DFT results

Crystal, Symmetry, Method, Result
MnFe2CoP2, Pmc21, r2SCAN, PDOS(EF) of manganese 3d orbitals per eV per atom of Mn 0.16; PDOS(EF) of iron 3d orbitals per eV per atom of Fe 0.26; PDOS(EF) of cobalt 3d orbitals per eV per atom of Co 0.19; PDOS(EF) of phosphorus 3p orbitals per eV per atom of P 0.035
Hf2Ag3Au, P4mm, r2SCAN, PDOS(EF) of hafnium 5d orbitals per eV per atom of Hf 0.67; PDOS(EF) of silver 4d orbitals per eV per atom of Ag 0.041; PDOS(EF) of gold 5d orbitals per eV per atom of Au 0.061
Ta3Nb2Au, P4/mmm, r2SCAN, PDOS(EF) of tantalum 5d orbitals per eV per atom of Ta 0.84; PDOS(EF) of niobium 4d orbitals per eV per atom of Nb 0.71; PDOS(EF) of gold 5d orbitals per eV per atom of Au 0.18
BaPt2Zn3, C2/m, r2SCAN, PDOS(EF) of barium 5d orbitals per eV per atom of Ba 0.51; PDOS(EF) of platinum 5d orbitals per eV per atom of Pt 0.20; PDOS(EF) of zinc 3d orbitals per eV per atom of Zn 0.007
Ta6CrAl, Pm-3, r2SCAN, PDOS(EF) of tantalum 5d orbitals per eV per atom of Ta 0.71; PDOS(EF) of chromium 3d orbitals per eV per atom of Cr 0.55; PDOS(EF) of aluminum 3p orbitals per eV per atom of Al 0.14
ScAgZn14, Amm2, r2SCAN, PDOS(EF) of scandium 3d orbitals per eV per atom of Sc 1.33; PDOS(EF) of silver 4d orbitals per eV per atom of Ag 0.047; PDOS(EF) of zinc 3d orbitals per eV per atom of Zn 0.008
PbMgOsO6, P312, r2SCAN, PDOS(EF) of lead 6s orbitals per eV per atom of Pb 0.033; PDOS(EF) of lead 6p orbitals per eV per atom of Pb 0.052; PDOS(EF) of osmium 5d orbitals per eV per atom of Os 0.23; PDOS(EF) of oxygen 2p orbitals per eV per atom of O 0.042
Ba2AlS4, P21/m, r2SCAN+rVV10, PDOS(EF) of barium 5d orbitals per eV per atom of Ba 0.009; PDOS(EF) of aluminum 3p orbitals per eV per atom of Al 0.008; PDOS(EF) of sulfur 3p orbitals per eV per atom of S 0.12
VRh8Pt2, P-1, r2SCAN, PDOS(EF) of vanadium 3d orbitals per eV per atom of V 1.21; PDOS(EF) of rhodium 4d orbitals per eV per atom of Rh 1.28; PDOS(EF) of platinum 5d orbitals per eV per atom of Pt 0.80
Ca2PaIr2, C2/c, r2SCAN, PDOS(EF) of calcium 3d orbitals per eV per atom of Ca 0.26; PDOS(EF) of protactinium 6d orbitals per eV per atom of Pa 0.52; PDOS(EF) of protactinium 5f orbitals per eV per atom of Pa 0.47; PDOS(EF) of iridium 5d orbitals per eV per atom of Ir 0.092
Au2ZnIn, P21/m, r2SCAN, PDOS(EF) of gold 5d orbitals per eV per atom of Au 0.092; PDOS(EF) of zinc 3d orbitals per eV per atom of Zn 0.006; PDOS(EF) of indium 5s orbitals per eV per atom of In 0.18; PDOS(EF) of indium 5p orbitals per eV per atom of In 0.34
ScNi6Si6, P6/mmm, r2SCAN, PDOS(EF) of scandium 3d orbitals per eV per atom of Sc 0.55; PDOS(EF) of nickel 3d orbitals per eV per atom of Ni 0.35; PDOS(EF) of silicon 3p orbitals per eV per atom of Si 0.15
MgAlB4, Immm, r2SCAN, PDOS(EF) of aluminum 3p orbitals per eV per atom of Al 0.060; PDOS(EF) of boron 2p orbitals per eV per atom of B 0.14
LaRh2Zn3, P6/mmm, r2SCAN, PDOS(EF) of lanthanum 5d orbitals per eV per atom of La 0.93; PDOS(EF) of lanthanum 4f orbitals per eV per atom of La 0.057; PDOS(EF) of rhodium 4d orbitals per eV per atom of Rh 0.39; PDOS(EF) of zinc 3d orbitals per eV per atom of Zn 0.016
Pt5CuSi, P4/mmm, r2SCAN, PDOS(EF) of platinum 5d orbitals per eV per atom of Pt 0.72; PDOS(EF) of copper 3d orbitals per eV per atom of Cu 0.41; PDOS(EF) of silicon 3p orbitals per eV per atom of Si 0.33
Zr3AuZn8, R3m, r2SCAN, PDOS(EF) of zirconium 4d orbitals per eV per atom of Zr 1.29; PDOS(EF) of gold 5d orbitals per eV per atom of Au 0.16; PDOS(EF) of zinc 3d orbitals per eV per atom of Zn 0.013
ScZrRh6, P63/mmc, r2SCAN, PDOS(EF) of scandium 3d orbitals per eV per atom of Sc 0.63; PDOS(EF) of zirconium 4d orbitals per eV per atom of Zr 1.06; PDOS(EF) of rhodium 4d orbitals per eV per atom of Rh 0.79
Y3AgZn3, C2/m, r2SCAN, PDOS(EF) of yttrium 4d orbitals per eV per atom of Y 1.29; PDOS(EF) of silver 4d orbitals per eV per atom of Ag 0.045; PDOS(EF) of zinc 3d orbitals per eV per atom of Zn 0.012
YMgAl, Imma, r2SCAN, PDOS(EF) of yttrium 4d orbitals per eV per atom of Y 1.14; PDOS(EF) of aluminum 3p orbitals per eV per atom of Al 0.38
Zr2IrPt, Amm2, r2SCAN, PDOS(EF) of zirconium 4d orbitals per eV per atom of Zr 0.92; PDOS(EF) of iridium 5d orbitals per eV per atom of Ir 0.33; PDOS(EF) of platinum 5d orbitals per eV per atom of Pt 0.16
Sr2Pt7Al12, P-6, r2SCAN, PDOS(EF) of strontium 4d orbitals per eV per atom of Sr 0.35; PDOS(EF) of platinum 5d orbitals per eV per atom of Pt 0.18; PDOS(EF) of aluminum 3p orbitals per eV per atom of Al 0.34
Ti2NbIr, Ama2, r2SCAN, PDOS(EF) of titanium 3d orbitals per eV per atom of Ti 0.83; PDOS(EF) of niobium 4d orbitals per eV per atom of Nb 0.67; PDOS(EF) of iridium 5d orbitals per eV per atom of Ir 0.32
LaRhPdSbAs, P4/nmm, r2SCAN, PDOS(EF) of lanthanum 5d orbitals per eV per atom of La 0.31; PDOS(EF) of lanthanum 4f orbitals per eV per atom of La 0.10; PDOS(EF) of rhodium 4d orbitals per eV per atom of Rh 0.40; PDOS(EF) of palladium 4d orbitals per eV per atom of Pd 0.27; PDOS(EF) of antimony 5s orbitals per eV per atom of Sb 0.066; PDOS(EF) of antimony 5p orbitals per eV per atom of Sb 0.23
CaNiSb, I41md, r2SCAN, PDOS(EF) of calcium 3d orbitals per eV per atom of Ca 0.20; PDOS(EF) of nickel 3d orbitals per eV per atom of Ni 0.64; PDOS(EF) of antimony 5s orbitals per eV per atom of Sb 0.017; PDOS(EF) of antimony 5p orbitals per eV per atom of Sb 0.44